| compound | space group | case | functional | remark | result |
|---|---|---|---|---|---|
| CaCrO3 | Pnma | (001) surface, 7.8 Å film | DFT-r2SCAN | not the ground state | average nearest-neighbor distance 1.923 Å; film thickness measured between the outermost atomic centers 7.280 Å; shortest interatomic contact 1.684 Å |
| BiCuO3 | - | slab cut parallel to the (001) plane, about 13 Å thick (on the ordered crystal's own axes), with As for the outermost Bi | HSEsol+SOC | - | E_vac − E_VBM 7.14 eV |
| AlPtCaBa | R3m, rhombohedral | - | r2SCAN+D3(BJ)-ATM+SOC | - | electronic density of states near the Fermi level (within about 0.4 eV) 0.850 states/eV per atom |
| PtAgCu5Al | R3m | (11-20) surface, 8.3 Å film | vdW-DF-C09 | - | electronic density of states near the Fermi level (within about 0.2 eV) 0.402 states/eV per atom |
| Ag2SrGeS4 | Pmn21, orthorhombic | - | TM | - | hole conductivity effective mass (directional harmonic mean) 1.022 m_0 |
| CdYbGe | P31m, trigonal | neutral Yb-on-Cd antisite defect, 27-atom cell | DFT-r2SCAN | doubtful | electronic density of states near the Fermi level (within about 0.4 eV) 0.091 states/eV per atom |
| (001) Ir4LaB4 surface | P42/n, tetragonal | 4.0 Å film | DFT-HSE06 | - | WF 4.52 eV |
| CoPd3Si4 | Pm | Bi substituting for Si (site 4 of 4), 1 in 16 | DFT-PBEsol | - | electronic density of states near the Fermi level (within about 0.4 eV) 0.291 states/eV per atom |